Simulation summary

At the PBEsol level, orthorhombic GaInAsSb [Pmm2] shows a calculated energy separation between the highest filled and lowest empty states of 0.000 eV. According to PBE0, Sb<sub>Ge</sub> (site 2 of 5) in monoclinic ordered Si<sub>0.5</sub>Ge<sub>2.5</sub>N<sub>4</sub> [Pm] (Sb doping level: 20%) has a calculated energy separation between the highest filled and lowest empty states of 1.480 eV, a net spin magnetization integrated over the cell of 0.997 μB and a highest spin moment of any atom of 0.329 μB. At the HSE06 level, a neutral As vacancy in Al4PAsSb2 [R3m] (32-atom cell) shows a calculated energy separation between the highest filled and lowest empty states of 0.000 eV. At the MS2 level, Bi substituting for Se in Pb3SnSeTe3 [P4/mmm] (1 in 4) shows a calculated energy separation between the highest filled and lowest empty states of 0.000 eV. At the WC level, Si<sub>P</sub> (next to 1 Al and 3 Ga) in trigonal GaAl<sub>2</sub>P<sub>3</sub> [P3m1] (Si doping level: 16.7%) shows a calculated energy separation between the highest filled and lowest empty states of 0.000 eV. According to vdW-DF-cx, a neutral Sn vacancy in rock-salt SnSe [Fm-3m] (32-atom cell) has a calculated energy separation between the highest filled and lowest empty states of 0.000 eV. According to PBE, B<sub>C</sub> (site 1 of 2) in tetragonal Si<sub>4</sub>C<sub>3</sub>Ge [I-42m] (1/12 substitution) has a calculated energy separation between the highest filled and lowest empty states of 0.000 eV. At the PBEsol level, Sb substituting for S in KFeS2 [C2/c] (1 in 16) shows a calculated energy separation between the highest filled and lowest empty states of 0.000 eV. According to LAK, Au substituting for Mg (site 3 of 3) in Mg2ZnO3 [P-6m2] (1 in 16) has a calculated energy separation between the highest filled and lowest empty states of 1.023 eV. At the r²SCAN level, Al<sub>Hg</sub> (site 3 of 3) in orthorhombic ordered HgSe<sub>0.4</sub>Te<sub>0.6</sub> [Imm2] (Al doping level: 20%) shows a calculated energy separation between the highest filled and lowest empty states of 0.000 eV. According to r2SCAN+rVV10, tetragonal Cu<sub>2</sub>ZnGeTe<sub>4</sub> [I-4] has a calculated energy separation between the highest filled and lowest empty states of 0.043 eV. At the PBE+D3(BJ) level, neutral Te<sub>Sb</sub> (site 2 of 4) in triclinic ordered Sb<sub>2</sub>Se<sub>1.5</sub>Te<sub>1.5</sub> [P1] (simulation box of 30 atoms) shows a calculated energy separation between the highest filled and lowest empty states of 0.000 eV. According to optB88-vdW, monoclinic Ga<sub>7</sub>FeSe<sub>8</sub> [Cm] (dopants on mutually distant sites) (remark: doubtful: the moment doesn't fit the electron count, so bands are partly filled on this k-mesh) has a calculated energy separation between the highest filled and lowest empty states of 0.000 eV. According to LDA, neutral Va<sub>Se</sub> (site 2 of 2) in trigonal Mo<sub>2</sub>SSe<sub>2</sub>Te [P3m1] (simulation box of 24 atoms) has a calculated energy separation between the highest filled and lowest empty states of 0.000 eV. According to HSE06@PBE, As<sub>S</sub> in trigonal S [P3<sub>2</sub>21] (1/27 substitution) has a calculated energy separation between the highest filled and lowest empty states of 1.720 eV, a net spin magnetization integrated over the cell of 1 μB and a highest spin moment of any atom of 0.276 μB. According to LDA, tetragonal ordered Sn<sub>0.0625</sub>Ge<sub>0.0625</sub>Si<sub>0.875</sub> [P-42m] has a calculated energy separation between the highest filled and lowest empty states of 0.199 eV and a calculated maximum gap around the Fermi energy of 0.200 eV. At the r²SCAN level, a neutral C interstitial in rhombohedral graphite (C) [R-3m] (32-atom cell) shows a calculated energy separation between the highest filled and lowest empty states of 0.000 eV. According to HSE06, neutral Va<sub>Ge</sub> (site 7 of 8) in trigonal Ge<sub>2</sub>Si [P3m1] (simulation box of 36 atoms) (remark: doubtful: the moment doesn't fit the electron count, so bands are partly filled on this k-mesh) has a calculated energy separation between the highest filled and lowest empty states of 0.000 eV, a net spin magnetization integrated over the cell of 1 μB and a highest spin moment of any atom of 0.122 μB. According to PBEsol, Ba<sub>La</sub> in tetragonal LaAlTe<sub>3</sub> [I-4m2] (1/5 substitution) has a calculated energy separation between the highest filled and lowest empty states of 0.000 eV and a calculated maximum gap around the Fermi energy of 0.238 eV. At the PW91 level, Se<sub>Te</sub> (3-fold site) in rhombohedral SnSb<sub>2</sub>S<sub>2</sub>Te<sub>2</sub> [R3m] (1/8 substitution) shows a calculated energy separation between the highest filled and lowest empty states of 0.118 eV. At the HSE06 level, Ag<sub>Ru</sub> in marcasite-type RuSb<sub>2</sub> (1/8 substitution) (remark: doubtful: the moment doesn't fit the electron count, so bands are partly filled on this k-mesh) shows a calculated energy separation between the highest filled and lowest empty states of 0.000 eV, a net spin magnetization integrated over the cell of 0.750 μB and a highest spin moment of any atom of 0.424 μB. At the PBEsol level, In<sub>Si</sub> (site 6 of 13) in monoclinic ordered Ge<sub>0.1875</sub>Si<sub>0.8125</sub> [Cm] (1/26 substitution) shows a calculated energy separation between the highest filled and lowest empty states of 0.000 eV. At the r²SCAN level, neutral Va<sub>Te</sub> (site 2 of 4) in trigonal GeBi<sub>4</sub>Te<sub>7</sub> [P-3m1] (simulation box of 36 atoms) shows a calculated energy separation between the highest filled and lowest empty states of 0.292 eV. According to optB88-vdW, S<sub>Cl</sub> in trigonal TiAsCl [P3m1] (11.1% S doping, -1% biaxial strain in the (0001) plane) has a calculated energy separation between the highest filled and lowest empty states of 0.000 eV.